Computed values

At the r²SCAN level, Mo3Al [Pm-3n] (Cr3Si-type structure, in tension along [110], other stresses relaxed) shows a Mo-Al bond length (most elongated bond of this type) under a tensile strain of 0% of 2.765 Å, a Mo-Al bond length (most elongated bond of this type) under a tensile strain of 1% of 2.786 Å, a Mo-Al bond length (most elongated bond of this type) under a tensile strain of 2.5% of 2.818 Å, a Mo-Al bond length (most elongated bond of this type) under a tensile strain of 5% of 2.872 Å, a Mo-Al bond length (most elongated bond of this type) under a tensile strain of 7.5% of 2.926 Å and a Mo-Al bond length (most elongated bond of this type) under a tensile strain of 10% of 2.980 Å.